First-principles data

Calculations on Rb4HCl3 in Cmmm (at 6 GPa) with r²SCAN yield a lattice constant a of 8.530 angstrom, a lattice constant b of 12.04 angstrom, a lattice parameter c of 4.259 angstrom, a density of 3.410 g cm⁻³, a mean nearest-neighbour (NN) spacing of 2.934 angstrom and a min. H–1NN distance of 2.842 angstrom.